Simulation summary

## Ni<sub>2</sub>Ba<sub>2</sub>GeP (space group Cmc2<sub>1</sub>, orthorhombic)
r²SCAN results
bulk modulus B<sub>0</sub>: 62 GPa

## CaMgSi (calcium magnesium silicide) (space group Pnma, orthorhombic)
r²SCAN results
bulk modulus B<sub>0</sub>: 53 GPa

## V6O11 (space group P-1)
r²SCAN+U results
bulk modulus B<sub>0</sub>: 198 GPa

## Hf<sub>3</sub>Zn<sub>8</sub>Mg<sub>24</sub>Li<sub>4</sub>O<sub>40</sub> (space group P1, triclinic)
r²SCAN results
bulk modulus B<sub>0</sub>: 154 GPa

## spinel Ni<sub>2</sub>GeO<sub>4</sub>
r²SCAN+U results
bulk modulus B<sub>0</sub>: 208 GPa
experiment: bulk modulus = 203 GPa

## Heusler AlHfNi<sub>2</sub>
r²SCAN results
bulk modulus B<sub>0</sub>: 174 GPa

## ordered Mg<sub>0.75</sub>Zn<sub>0.25</sub>O (space group Cmmm, orthorhombic)
r²SCAN results
bulk modulus B<sub>0</sub>: 173 GPa

## cubic spinel In<sub>2</sub>ZnO<sub>4</sub>
r²SCAN results
bulk modulus B<sub>0</sub>: 157 GPa

## Sc<sub>5</sub>O<sub>2</sub> (scandium oxide) (space group C2/c, monoclinic)
r²SCAN results
bulk modulus B<sub>0</sub>: 102 GPa

## Al<sub>5</sub>MnAg<sub>8</sub>K<sub>2</sub>F<sub>28</sub> (space group P2/m, monoclinic)
r²SCAN+rVV10 results
bulk modulus B<sub>0</sub>: 61 GPa

## Ra7Ba25O32 (space group R-3m)
r²SCAN results
bulk modulus B<sub>0</sub>: 74 GPa

## Ti<sub>2</sub>InOTe<sub>2</sub> (space group P4/mmm, tetragonal)
r²SCAN results
bulk modulus B<sub>0</sub>: 49 GPa